First-principles data

At the r2SCAN+rVV10 level, Co_5 on TiN(111) whose next N layer is fully replaced by O (lowest-energy 2D structure, lying flat) (remark: an idealized termination) shows a min. d(Co–Co), intracluster of 2.17 Å, a min. distance to a surface oxygen atom of 1.88 Å, a cluster charge by Bader (QTAIM) partitioning of 1.95 e, a Hirshfeld net spin population N↑ − N↓ of the cluster of 11.4 Bohr magnetons and an adhesion energy from a single-point free-cluster reference at the supported geometry (positive if bound) of 5.35 eV. At the r2SCAN+rVV10 level, the clean ZrN(100) surface with an adsorbed Co_5 cluster (lowest-energy 3D or upright configuration) shows a min. d(Co–Co), intracluster of 2.28 Å, a min. distance to a surface nitrogen atom of 1.92 Å, a cluster charge by Bader (QTAIM) partitioning of -0.97 e, a Hirshfeld net spin population N↑ − N↓ of the cluster of 9.1 Bohr magnetons and an adhesion energy from a single-point free-cluster reference at the supported geometry (positive if bound) of 9.11 eV. According to r2SCAN+rVV10, a 6-atom Co cluster on bare MgO(100) (lowest flat-lying form) (remark: the flat form isn't level) has a min. d(Co–Co), intracluster of 2.23 Å, a min. distance to a surface oxygen atom of 1.97 Å, a cluster charge by Bader (QTAIM) partitioning of -0.36 e, a Hirshfeld net spin population N↑ − N↓ of the cluster of 12.2 Bohr magnetons and an adhesion energy from a single-point free-cluster reference at the supported geometry (positive if bound) of 4.43 eV. According to DFT-PBEsol, Co_3 cluster on the clean distorted cubic TaN(100) surface (lowest-energy 2D structure, lying flat) (remark: a soft, vacancy-free slab, unlike the real crystal) has a min. d(Co–Co), intracluster of 2.37 Å, a min. distance to a surface nitrogen atom of 1.79 Å, a cluster charge by Bader (QTAIM) partitioning of -0.39 e, a Hirshfeld net spin population N↑ − N↓ of the cluster of 3.0 Bohr magnetons and an adhesion energy from a single-point free-cluster reference at the supported geometry (positive if bound) of 8.37 eV. According to r2SCAN+rVV10, Co4 cluster adsorbed on the bare WC(0001) surface with W termination (lowest-energy 2D structure, lying flat) has a min. d(Co–Co), intracluster of 2.50 Å, a min. distance to a surface tungsten atom of 2.38 Å, a cluster charge by Bader (QTAIM) partitioning of -0.83 e, a Hirshfeld net spin population N↑ − N↓ of the cluster of 7.2 Bohr magnetons and an adhesion energy from a single-point free-cluster reference at the supported geometry (positive if bound) of 11.61 eV. At the r2SCAN+rVV10 level, a 2-atom Co cluster adsorbed on F-passivated Si(100)-2×1, one F bonded to every dimer atom (minimum-energy geometry found, adsorbate–surface reaction allowed) (remark: an atom lies within the surface; it reacts with the surface, and a lower structure may well be missing) shows a min. d(Co–Co), intracluster of 2.45 Å, a min. distance to a surface silicon atom of 2.17 Å, a Hirshfeld net spin population N↑ − N↓ of the cluster of 1.3 Bohr magnetons and an adhesion energy from a single-point free-cluster reference at the supported geometry (positive if bound) of 5.91 eV. According to r2SCAN+rVV10, Co6 cluster on Ag(111) (lowest-energy 3D or upright configuration) has a min. d(Co–Co), intracluster of 2.15 Å, a min. distance to a surface silver atom of 2.60 Å, a cluster charge by Bader (QTAIM) partitioning of 0.63 e, a Hirshfeld net spin population N↑ − N↓ of the cluster of 12.4 Bohr magnetons and an adhesion energy from a single-point free-cluster reference at the supported geometry (positive if bound) of 7.29 eV. According to r2SCAN+rVV10, a 5-atom Co cluster on monolayer 1T-HfS2 (lowest flat-lying form) (remark: the flat form isn't level) has a min. d(Co–Co), intracluster of 2.31 Å, a min. distance to a surface sulfur atom of 2.15 Å, a cluster charge by Bader (QTAIM) partitioning of 1.08 e, a Hirshfeld net spin population N↑ − N↓ of the cluster of 5.9 Bohr magnetons and an adhesion energy from a single-point free-cluster reference at the supported geometry (positive if bound) of 9.52 eV. At the r2SCAN+rVV10 level, Co2 cluster on Ir(111) (lowest-energy 2D structure, lying flat) shows a min. d(Co–Co), intracluster of 2.53 Å, a min. distance to a surface iridium atom of 2.39 Å, a cluster charge by Bader (QTAIM) partitioning of 0.79 e, a Hirshfeld net spin population N↑ − N↓ of the cluster of 4.5 Bohr magnetons and an adhesion energy from a single-point free-cluster reference at the supported geometry (positive if bound) of 6.52 eV. According to DFT-PBEsol, a 6-atom cobalt cluster on the bare (001) face of β-Mo₂N (lowest-energy 2D structure, lying flat) (remark: the flat form isn't level) has a min. d(Co–Co), intracluster of 2.22 Å, a min. distance to a surface nitrogen atom of 1.79 Å, a cluster charge by Bader (QTAIM) partitioning of -0.93 e, a Hirshfeld net spin population N↑ − N↓ of the cluster of 6.9 Bohr magnetons and an adhesion energy from a single-point free-cluster reference at the supported geometry (positive if bound) of 15.23 eV. At the r2SCAN+rVV10 level, Co6 cluster on Mo(110) (lowest-energy 2D structure, lying flat) (remark: its magnetic state differs between methods) shows a min. d(Co–Co), intracluster of 2.38 Å, a min. distance to a surface molybdenum atom of 2.42 Å, a cluster charge by Bader (QTAIM) partitioning of -1.11 e, a Hirshfeld net spin population N↑ − N↓ of the cluster of 11.8 Bohr magnetons and an adhesion energy from a single-point free-cluster reference at the supported geometry (positive if bound) of 16.63 eV. According to r2SCAN+rVV10, the clean NiAl(110) surface with an adsorbed Co_2 cluster (lowest-energy 2D structure, lying flat) has a min. d(Co–Co), intracluster of 2.74 Å, a min. distance to a surface nickel atom of 2.29 Å, a cluster charge by Bader (QTAIM) partitioning of -0.59 e, a Hirshfeld net spin population N↑ − N↓ of the cluster of 4.0 Bohr magnetons and an adhesion energy from a single-point free-cluster reference at the supported geometry (positive if bound) of 5.87 eV. According to r2SCAN+rVV10, Co_5 cluster on monolayer WS₂ (lowest-energy 3D or upright configuration) has a min. d(Co–Co), intracluster of 2.30 Å, a min. distance to a surface sulfur atom of 2.07 Å, a cluster charge by Bader (QTAIM) partitioning of 1.24 e, a Hirshfeld net spin population N↑ − N↓ of the cluster of 7.5 Bohr magnetons and an adhesion energy from a single-point free-cluster reference at the supported geometry (positive if bound) of 3.94 eV. At the DFT-PBEsol level, the clean RuO₂(110) surface with an adsorbed Co_6 cluster (lowest-energy 3D or upright configuration) (remark: the slab's magnetism may be an artefact) shows a min. d(Co–Co), intracluster of 2.22 Å, a min. distance to a surface oxygen atom of 1.84 Å, a cluster charge by Bader (QTAIM) partitioning of 2.52 e, a Hirshfeld net spin population N↑ − N↓ of the cluster of 11.4 Bohr magnetons and an adhesion energy from a single-point free-cluster reference at the supported geometry (positive if bound) of 12.54 eV. At the r2SCAN+rVV10 level, the Co_2 cluster on a 1T-SnS₂ monolayer (minimum-energy geometry found, adsorbate–surface reaction allowed) (remark: it reacts with the surface, and a lower structure may well be missing) shows a min. d(Co–Co), intracluster of 3.20 Å, a min. distance to a surface sulfur atom of 2.14 Å, a cluster charge by Bader (QTAIM) partitioning of 0.94 e, a Hirshfeld net spin population N↑ − N↓ of the cluster of 0.0 Bohr magnetons and an adhesion energy from a single-point free-cluster reference at the supported geometry (positive if bound) of 7.40 eV. At the DFT-PBEsol level, a 4-atom Co cluster on Rh(111) (lowest flat-lying form) shows a min. d(Co–Co), intracluster of 2.34 Å, a min. distance to a surface rhodium atom of 2.39 Å, a cluster charge by Bader (QTAIM) partitioning of 0.76 e, a Hirshfeld net spin population N↑ − N↓ of the cluster of 8.1 Bohr magnetons and an adhesion energy from a single-point free-cluster reference at the supported geometry (positive if bound) of 10.53 eV. According to r2SCAN+rVV10, a 3-atom Co cluster on Ru(0001) (lowest flat-lying form) has a min. d(Co–Co), intracluster of 2.47 Å, a min. distance to a surface ruthenium atom of 2.44 Å, a cluster charge by Bader (QTAIM) partitioning of 0.48 e, a Hirshfeld net spin population N↑ − N↓ of the cluster of 6.5 Bohr magnetons and an adhesion energy from a single-point free-cluster reference at the supported geometry (positive if bound) of 8.72 eV. At the r2SCAN+rVV10 level, Co6 cluster on Pt(111) (lowest-energy 2D structure, lying flat) (remark: includes a change of the slab's own moment) shows a min. d(Co–Co), intracluster of 2.42 Å, a min. distance to a surface platinum atom of 2.44 Å, a cluster charge by Bader (QTAIM) partitioning of 2.11 e, a Hirshfeld net spin population N↑ − N↓ of the cluster of 13.2 Bohr magnetons and an adhesion energy from a single-point free-cluster reference at the supported geometry (positive if bound) of 14.70 eV. At the r2SCAN+rVV10 level, the clean TiC(100) surface with an adsorbed Co_2 cluster (lowest-energy 2D structure, lying flat) shows a min. d(Co–Co), intracluster of 2.39 Å, a min. distance to a surface carbon atom of 1.82 Å, a cluster charge by Bader (QTAIM) partitioning of 0.27 e, a Hirshfeld net spin population N↑ − N↓ of the cluster of 4.6 Bohr magnetons and an adhesion energy from a single-point free-cluster reference at the supported geometry (positive if bound) of 4.92 eV. According to r2SCAN+rVV10, Co_6 cluster on monolayer MoSe₂ (lowest-energy 2D structure, lying flat) (remark: the flat form isn't level) has a min. d(Co–Co), intracluster of 2.29 Å, a min. distance to a surface selenium atom of 2.28 Å, a cluster charge by Bader (QTAIM) partitioning of 0.88 e, a Hirshfeld net spin population N↑ − N↓ of the cluster of 12.2 Bohr magnetons and an adhesion energy from a single-point free-cluster reference at the supported geometry (positive if bound) of 4.29 eV. According to r2SCAN+rVV10, Co_2/h-BN monolayer (lowest-energy 2D structure, lying flat) has a min. d(Co–Co), intracluster of 2.19 Å, a min. distance to a surface nitrogen atom of 2.14 Å, a cluster charge by Bader (QTAIM) partitioning of 0.20 e, a Hirshfeld net spin population N↑ − N↓ of the cluster of 4.0 Bohr magnetons and an adhesion energy from a single-point free-cluster reference at the supported geometry (positive if bound) of 0.77 eV. According to r2SCAN+rVV10, the clean TaC(100) surface with an adsorbed Co_4 cluster (lowest-energy 2D structure, lying flat) has a min. d(Co–Co), intracluster of 2.47 Å, a min. distance to a surface carbon atom of 1.88 Å, a cluster charge by Bader (QTAIM) partitioning of 0.09 e, a Hirshfeld net spin population N↑ − N↓ of the cluster of 7.6 Bohr magnetons and an adhesion energy from a single-point free-cluster reference at the supported geometry (positive if bound) of 9.27 eV.